Calculated properties

r²SCAN+rVV10 run on YScS₃ (yttrium scandium sulfide) [Pnma] finished: average voltage vs. Li down to 0.05 V = 0.51 V, lithium storage capacity with a lower cutoff voltage of 0.05 V = 466 mAh/g, volume expansion on discharge to 0.05 V vs. Li metal = 50 %
r²SCAN run on LaSc₃S₆ (lanthanum scandium sulfide) [C2/m] finished: average voltage vs. Li down to 0.05 V = 0.46 V, lithium storage capacity with a lower cutoff voltage of 0.05 V = 575 mAh/g, volume expansion on discharge to 0.05 V vs. Li metal = 46 %
r²SCAN run on Mn₅Co₃Sb₄ (manganese cobalt antimonide) [P-43m], metal: Li, role: anode finished: average voltage vs. Li down to 0.05 V = 0.88 V, lithium storage capacity with a lower cutoff voltage of 0.05 V = 343 mAh/g, volume expansion on discharge to 0.05 V vs. Li metal = 103 %
r²SCAN+rVV10 run on MnTh₂S₅ (manganese thorium sulfide) [C2/c] finished: average voltage vs. Li down to 0.05 V = 0.65 V, lithium storage capacity with a lower cutoff voltage of 0.05 V = 395 mAh/g, volume expansion on discharge to 0.05 V vs. Li metal = 75 %
r²SCAN+D4 run on Ti₂VS₄ (titanium vanadium sulfide) [C2/m] finished: average voltage vs. Li down to 0.05 V = 0.88 V, lithium storage capacity with a lower cutoff voltage of 0.05 V = 780 mAh/g, volume expansion on discharge to 0.05 V vs. Li metal = 95 %
r²SCAN run on Zr₃TiS₆ (zirconium titanium sulfide) [C2/m] finished: average voltage vs. Li down to 0.05 V = 0.76 V, lithium storage capacity with a lower cutoff voltage of 0.05 V = 626 mAh/g, volume expansion on discharge to 0.05 V vs. Li metal = 83 %
r²SCAN+rVV10 run on UZrO₅ (uranium zirconium oxide) [C2/c] finished: average voltage vs. Li down to 0.05 V = 0.88 V, lithium storage capacity with a lower cutoff voltage of 0.05 V = 431 mAh/g, volume expansion on discharge to 0.05 V vs. Li metal = 31 %
r²SCAN run on CuPa₂O₆ (copper protactinium oxide) [Cmce] finished: average voltage vs. Li down to 0.05 V = 0.62 V, lithium storage capacity with a lower cutoff voltage of 0.05 V = 517 mAh/g, volume expansion on discharge to 0.05 V vs. Li metal = 86 %
r²SCAN+rVV10 run on Sc3UZrS5 [R3m] finished: average voltage vs. Li down to 0.05 V = 0.24 V, lithium storage capacity with a lower cutoff voltage of 0.05 V = 429 mAh/g, volume expansion on discharge to 0.05 V vs. Li metal = 88 %
r²SCAN run on CrUS₃ (chromium uranium sulfide) [Pnma] finished: average voltage vs. Li down to 0.05 V = 1.01 V, lithium storage capacity with a lower cutoff voltage of 0.05 V = 416 mAh/g, volume expansion on discharge to 0.05 V vs. Li metal = 72 %
r²SCAN run on UTiO₄ (uranium titanium oxide) [P2/c] finished: average voltage vs. Li down to 0.05 V = 0.38 V, lithium storage capacity with a lower cutoff voltage of 0.05 V = 587 mAh/g, volume expansion on discharge to 0.05 V vs. Li metal = 76 %